First-principles data

Q: What does r²SCAN-D4//rev-vdW-DF2 give for InBr3 in the solid state (layer structure, SG C2/m, 2 f.u./primitive cell) (remark: the same calculation in rev-vdW-DF2 missed its lab check on differences between like compounds; melting and decomposition are ignored; the volume may be wrong, to judge by measurements)?
A: The decimal logarithm of the saturated vapour pressure in Pa at 25 °C is -8.6, the decimal logarithm of the saturated vapour pressure in Pa at 200 °C is 0.5, the decimal logarithm of the saturated vapour pressure in Pa at 250 °C is 2.1, the decimal logarithm of the saturated vapour pressure in Pa at 300 °C is 3.4 and the T_sub at a vapor pressure of 1 Torr is 524 K.

Q: What does r²SCAN-D4//rev-vdW-DF2 give for solid Ga(C9H11F6N2O)(Me)2 (C9H11F6N2O has SMILES CN(C)CCN=C(C=C([O-])C(F)(F)F)C(F)(F)F) (ordered model of a disordered molecular solid, space group P21/c, 4 formula units in the primitive cell, assumed isostructural with the indium analog) (remark: the same calculation in rev-vdW-DF2 missed its lab check on differences between like compounds; melting and decomposition are ignored; this method overstates metal-organics' vapor pressures, on average over tenfold)?
A: The decimal logarithm of the saturated vapour pressure in Pa at 25 °C is 0.3, the decimal logarithm of the saturated vapour pressure in Pa at 75 °C is 2.7, the decimal logarithm of the saturated vapour pressure in Pa at 125 °C is 4.4 and the T_sub at a vapor pressure of 1 Torr is 336 K.

Q: What does r²SCAN-D4//rev-vdW-DF2 give for solid Ti(C5H5)(NMe2)2Cl (P21/c phase, molecular solid, 4 formula units in each primitive cell) (remark: the same calculation in rev-vdW-DF2 missed its lab check on differences between like compounds; melting and decomposition are ignored; this method overstates metal-organics' vapor pressures, on average over tenfold)?
A: The decimal logarithm of the saturated vapour pressure in Pa at 25 °C is 1.3, the decimal logarithm of the saturated vapour pressure in Pa at 75 °C is 3.4, the decimal logarithm of the saturated vapour pressure in Pa at 125 °C is 5.0 and the T_sub at a vapor pressure of 1 Torr is 315 K.

Task: estimate the PBE0-D4//rev-vdW-DF2 result for solid Rh(C8H12)(C9H7) (C8H12 has SMILES CC1=C(C)C(C)=C1C, C9H7 has SMILES c1cc[c-]2cccc2c1) (molecular crystal, space group P21, 2 formula units per primitive cell, hypothetical packing copied from the Co analogue) (remark: the same calculation in rev-vdW-DF2 missed its lab check on differences between like compounds; melting and decomposition are ignored; this method overstates metal-organics' vapor pressures, on average over tenfold).
Answer: decimal logarithm of the saturated vapour pressure in Pa at 25 °C 0.8, decimal logarithm of the saturated vapour pressure in Pa at 75 °C 3.1, decimal logarithm of the saturated vapour pressure in Pa at 125 °C 4.7 and T_sub at a vapor pressure of 1 Torr 325 K

Q: What does r²SCAN-D4//rev-vdW-DF2 give for solid Sn(C5H8NS2)(Me)2Cl (C5H8NS2 has SMILES S=C([S-])N1CCCC1) (P-1 phase, molecular solid, 2 formula units in each primitive cell) (remark: the same calculation in rev-vdW-DF2 missed its lab check on differences between like compounds; melting and decomposition are ignored; this method overstates metal-organics' vapor pressures, on average over tenfold)?
A: The decimal logarithm of the saturated vapour pressure in Pa at 25 °C is -2.1, the decimal logarithm of the saturated vapour pressure in Pa at 100 °C is 1.7, the decimal logarithm of the saturated vapour pressure in Pa at 150 °C is 3.5, the decimal logarithm of the saturated vapour pressure in Pa at 200 °C is 5.0 and the T_sub at a vapor pressure of 1 Torr is 383 K.

Task: estimate the r²SCAN+rVV10//rev-vdW-DF2 result for Ru(C5H5)2 in the solid state (4 formula units per primitive unit cell of the Pnma molecular crystal) (remark: the same calculation in rev-vdW-DF2 missed its lab check on differences between like compounds; melting and decomposition are ignored).
Answer: decimal logarithm of the saturated vapour pressure in Pa at 25 °C -1.4, decimal logarithm of the saturated vapour pressure in Pa at 75 °C 0.9, decimal logarithm of the saturated vapour pressure in Pa at 125 °C 2.5 and T_sub at a vapor pressure of 1 Torr 385 K

Task: estimate the r²SCAN-D4//rev-vdW-DF2 result for Mn(C5H5)(CO)3 in the solid state (P21/c phase, molecular solid, 4 formula units in each primitive cell) (remark: the same calculation in rev-vdW-DF2 missed its lab check on differences between like compounds; melting and decomposition are ignored; this method overstates metal-organics' vapor pressures, on average over tenfold; a very soft mode may overstate the entropy and pressure).
Answer: decimal logarithm of the saturated vapour pressure in Pa at 0 °C 1.0, decimal logarithm of the saturated vapour pressure in Pa at 25 °C 2.2, decimal logarithm of the saturated vapour pressure in Pa at 50 °C 3.2, decimal logarithm of the saturated vapour pressure in Pa at 100 °C 4.7 and T_sub at a vapor pressure of 1 Torr 297 K

Q: What does r²SCAN+rVV10//rev-vdW-DF2 give for solid In(py)Br3 (orthorhombic molecular crystal in Pbca with 8 formula units in the unit cell) (remark: the same calculation in rev-vdW-DF2 missed its lab check on differences between like compounds; melting and decomposition are ignored; the crystal's structure is less sure, from a coarse mesh; a very soft mode may overstate the entropy and pressure)?
A: The decimal logarithm of the saturated vapour pressure in Pa at 25 °C is -4.6, the decimal logarithm of the saturated vapour pressure in Pa at 100 °C is -0.5, the decimal logarithm of the saturated vapour pressure in Pa at 150 °C is 1.4, the decimal logarithm of the saturated vapour pressure in Pa at 200 °C is 2.8 and the T_sub at a vapor pressure of 1 Torr is 448 K.

Task: estimate the PBE0-D4//rev-vdW-DF2 result for solid Sn(tBu)2(C5H4NSe)2 (C5H4NSe has SMILES [Se-]c1ccccn1) (molecular crystal, space group C2, 1 formula unit per primitive cell) (remark: the same calculation in rev-vdW-DF2 missed its lab check on differences between like compounds; melting and decomposition are ignored; this method overstates metal-organics' vapor pressures, on average over tenfold).
Answer: decimal logarithm of the saturated vapour pressure in Pa at 25 °C -6.7, decimal logarithm of the saturated vapour pressure in Pa at 175 °C 1.1, decimal logarithm of the saturated vapour pressure in Pa at 225 °C 2.7, decimal logarithm of the saturated vapour pressure in Pa at 275 °C 4.0 and T_sub at a vapor pressure of 1 Torr 478 K

Task: estimate the PBE0-D4//rev-vdW-DF2 result for solid C3H6Cl6Ge3 (SMILES [Cl][Ge]1([Cl])[CH2][Ge]([Cl])([Cl])[CH2][Ge]([Cl])([Cl])[CH2]1) (molecular crystal, space group P-1, Z = 2 in the primitive cell, hypothetical structure based on the Si analogue) (remark: the same calculation in rev-vdW-DF2 missed its lab check on differences between like compounds; melting and decomposition are ignored).
Answer: decimal logarithm of the saturated vapour pressure in Pa at 25 °C -3.1, decimal logarithm of the saturated vapour pressure in Pa at 75 °C -0.4, decimal logarithm of the saturated vapour pressure in Pa at 125 °C 1.7, decimal logarithm of the saturated vapour pressure in Pa at 175 °C 3.3 and T_sub at a vapor pressure of 1 Torr 410 K

Task: estimate the r²SCAN+rVV10//rev-vdW-DF2 result for Nb4Cl16F4 in the solid state (P-1 phase, molecular solid, 1 formula unit in each primitive cell) (remark: the same calculation in rev-vdW-DF2 missed its lab check on differences between like compounds; melting and decomposition are ignored).
Answer: decimal logarithm of the saturated vapour pressure in Pa at 25 °C -1.8, decimal logarithm of the saturated vapour pressure in Pa at 75 °C 0.6, decimal logarithm of the saturated vapour pressure in Pa at 125 °C 2.4 and T_sub at a vapor pressure of 1 Torr 391 K

Task: estimate the r²SCAN+rVV10//rev-vdW-DF2 result for W(C5H5)(CO)3H in the solid state (P21/c phase, molecular solid, 4 formula units in each primitive cell) (remark: the same calculation in rev-vdW-DF2 missed its lab check on differences between like compounds; melting and decomposition are ignored).
Answer: decimal logarithm of the saturated vapour pressure in Pa at 25 °C -0.8, decimal logarithm of the saturated vapour pressure in Pa at 75 °C 1.5, decimal logarithm of the saturated vapour pressure in Pa at 125 °C 3.3 and T_sub at a vapor pressure of 1 Torr 364 K

Task: estimate the rev-vdW-DF2 result for Ta4F20 in the solid state (C2/m phase, molecular solid, 1 formula unit in each primitive cell) (remark: this method missed its lab check on differences between like compounds; melting and decomposition are ignored; a very soft mode may overstate the entropy and pressure; this functional's sublimation energies depend on the pseudopotentials).
Answer: decimal logarithm of the saturated vapour pressure in Pa at 0 °C -1.5, decimal logarithm of the saturated vapour pressure in Pa at 25 °C 0.4, decimal logarithm of the saturated vapour pressure in Pa at 50 °C 2.0, decimal logarithm of the saturated vapour pressure in Pa at 100 °C 4.5 and T_sub at a vapor pressure of 1 Torr 326 K

Task: estimate the r²SCAN-D4//rev-vdW-DF2 result for solid Ga(dmae)2Cl (molecular crystal, space group Pna21, 4 formula units per primitive cell, an ordered model of a disordered crystal) (remark: the same calculation in rev-vdW-DF2 missed its lab check on differences between like compounds; melting and decomposition are ignored; this method overstates metal-organics' vapor pressures, on average over tenfold).
Answer: decimal logarithm of the saturated vapour pressure in Pa at 25 °C -1.1, decimal logarithm of the saturated vapour pressure in Pa at 75 °C 1.3, decimal logarithm of the saturated vapour pressure in Pa at 125 °C 3.1, decimal logarithm of the saturated vapour pressure in Pa at 175 °C 4.5 and T_sub at a vapor pressure of 1 Torr 369 K

Q: What does PBE0-D4//rev-vdW-DF2 give for solid Al2(OSiMe3)2Cl4 (P21/c phase, molecular solid, 2 formula units in each primitive cell) (remark: the same calculation in rev-vdW-DF2 missed its lab check on differences between like compounds; melting and decomposition are ignored; this method overstates metal-organics' vapor pressures, on average over tenfold)?
A: The decimal logarithm of the saturated vapour pressure in Pa at 25 °C is -0.4, the decimal logarithm of the saturated vapour pressure in Pa at 50 °C is 1.0, the decimal logarithm of the saturated vapour pressure in Pa at 100 °C is 3.2, the decimal logarithm of the saturated vapour pressure in Pa at 150 °C is 4.8 and the T_sub at a vapor pressure of 1 Torr is 348 K.

Task: estimate the rev-vdW-DF2 result for Zr(BH4)4 in the solid state (P-43m phase, molecular solid, 1 formula unit in each primitive cell) (remark: this method missed its lab check on differences between like compounds; melting and decomposition are ignored; the crystal has an imaginary mode; this functional's sublimation energies depend on the pseudopotentials).
Answer: decimal logarithm of the saturated vapour pressure in Pa at -25 °C 0.2, decimal logarithm of the saturated vapour pressure in Pa at 25 °C 2.4, decimal logarithm of the saturated vapour pressure in Pa at 75 °C 3.9 and T_sub at a vapor pressure of 1 Torr 291 K

Task: estimate the r²SCAN-D4//rev-vdW-DF2 result for solid Zr(C5H4Me)2Cl2 (molecular crystal, space group Pnma, 4 formula units per primitive cell, hypothetical packing copied from the Hf analogue) (remark: the same calculation in rev-vdW-DF2 missed its lab check on differences between like compounds; melting and decomposition are ignored; this method overstates metal-organics' vapor pressures, on average over tenfold).
Answer: decimal logarithm of the saturated vapour pressure in Pa at 25 °C -1.4, decimal logarithm of the saturated vapour pressure in Pa at 100 °C 2.1, decimal logarithm of the saturated vapour pressure in Pa at 150 °C 3.8, decimal logarithm of the saturated vapour pressure in Pa at 200 °C 5.1 and T_sub at a vapor pressure of 1 Torr 373 K

Q: What does rev-vdW-DF2 give for solid Ti(C5H4SiMe3)(C7H7) (C5H4SiMe3 has SMILES C[Si](C)(C)c1cc[cH-]c1, C7H7 has SMILES C1=CC=C[CH-]C=C1) (molecular crystal, space group P21/c, Z = 4 in the primitive cell, hypothetical structure based on the Zr analogue) (remark: this method missed its lab check on differences between like compounds; melting and decomposition are ignored; this method overstates metal-organics' vapor pressures, on average over tenfold; this functional's sublimation energies depend on the pseudopotentials)?
A: The decimal logarithm of the saturated vapour pressure in Pa at 25 °C is -2.2, the decimal logarithm of the saturated vapour pressure in Pa at 75 °C is 0.5, the decimal logarithm of the saturated vapour pressure in Pa at 125 °C is 2.4, the decimal logarithm of the saturated vapour pressure in Pa at 175 °C is 4.0 and the T_sub at a vapor pressure of 1 Torr is 389 K.

Task: estimate the r²SCAN-D4//rev-vdW-DF2 result for the solid compound Al(C7H13N)Cl2H (C7H13N denotes the species with SMILES C1CN2CCC1CC2) (molecular crystal, space group P21/c, hypothetical packing copied from the Ga analogue) (remark: the same calculation in rev-vdW-DF2 missed its lab check on differences between like compounds; melting and decomposition are ignored; this method overstates metal-organics' vapor pressures, on average over tenfold).
Answer: decimal logarithm of the saturated vapour pressure in Pa at 25 °C -1.5, decimal logarithm of the saturated vapour pressure in Pa at 100 °C 1.8, decimal logarithm of the saturated vapour pressure in Pa at 150 °C 3.4, decimal logarithm of the saturated vapour pressure in Pa at 200 °C 4.6 and T_sub at a vapor pressure of 1 Torr 382 K

Task: estimate the r²SCAN-D4//rev-vdW-DF2 result for solid Gd(iPr-guan)3 (P-1 phase, molecular solid, 2 formula units in each primitive cell) (remark: the same calculation in rev-vdW-DF2 missed its lab check on differences between like compounds; melting and decomposition are ignored; this method overstates metal-organics' vapor pressures, on average over tenfold).
Answer: decimal logarithm of the saturated vapour pressure in Pa at 25 °C -3.9, decimal logarithm of the saturated vapour pressure in Pa at 150 °C 2.7, decimal logarithm of the saturated vapour pressure in Pa at 200 °C 4.4, decimal logarithm of the saturated vapour pressure in Pa at 250 °C 5.7 and T_sub at a vapor pressure of 1 Torr 408 K

Q: What does r²SCAN+rVV10//rev-vdW-DF2 give for solid Zr(C5H4SiMe3)(C7H7) (C5H4SiMe3 has SMILES C[Si](C)(C)c1cc[cH-]c1, C7H7 has SMILES C1=CC=C[CH-]C=C1) (P21/c phase, molecular solid, 4 formula units in each primitive cell) (remark: the same calculation in rev-vdW-DF2 missed its lab check on differences between like compounds; melting and decomposition are ignored)?
A: The decimal logarithm of the saturated vapour pressure in Pa at 25 °C is -3.6, the decimal logarithm of the saturated vapour pressure in Pa at 75 °C is -0.6, the decimal logarithm of the saturated vapour pressure in Pa at 125 °C is 1.6, the decimal logarithm of the saturated vapour pressure in Pa at 175 °C is 3.2 and the T_sub at a vapor pressure of 1 Torr is 414 K.

Task: estimate the PBE0-D4//rev-vdW-DF2 result for solid C13H36Si4 (SMILES C[Si](C)(C)C([Si](C)(C)C)([Si](C)(C)C)[Si](C)(C)C) (crystalline molecular solid of P213 symmetry, 4 formula units per primitive unit cell) (remark: the same calculation in rev-vdW-DF2 missed its lab check on differences between like compounds; melting and decomposition are ignored).
Answer: decimal logarithm of the saturated vapour pressure in Pa at 25 °C 0.1, decimal logarithm of the saturated vapour pressure in Pa at 75 °C 2.3, decimal logarithm of the saturated vapour pressure in Pa at 125 °C 4.0, decimal logarithm of the saturated vapour pressure in Pa at 175 °C 5.2 and T_sub at a vapor pressure of 1 Torr 343 K

Task: estimate the rev-vdW-DF2 result for solid In2(tmeda)(Me)6 (molecular crystal, space group P21/c, Z = 2 in the primitive cell, hypothetical structure based on the Ga analogue) (remark: this method missed its lab check on differences between like compounds; melting and decomposition are ignored; this method overstates metal-organics' vapor pressures, on average over tenfold; the real compound may be bridged, and far less volatile; a very soft mode may overstate the entropy and pressure; this functional's sublimation energies depend on the pseudopotentials).
Answer: decimal logarithm of the saturated vapour pressure in Pa at 25 °C -1.0, decimal logarithm of the saturated vapour pressure in Pa at 75 °C 1.8, decimal logarithm of the saturated vapour pressure in Pa at 125 °C 4.0 and T_sub at a vapor pressure of 1 Torr 354 K

Q: What does PBE0-D4//rev-vdW-DF2 give for solid Sn(StBu)4 (molecular crystal, space group P-421c, 2 formula units per primitive cell) (remark: the same calculation in rev-vdW-DF2 missed its lab check on differences between like compounds; melting and decomposition are ignored; this method overstates metal-organics' vapor pressures, on average over tenfold)?
A: The decimal logarithm of the saturated vapour pressure in Pa at 25 °C is -2.5, the decimal logarithm of the saturated vapour pressure in Pa at 150 °C is 3.4, the decimal logarithm of the saturated vapour pressure in Pa at 200 °C is 4.8, the decimal logarithm of the saturated vapour pressure in Pa at 250 °C is 6.0 and the T_sub at a vapor pressure of 1 Torr is 388 K.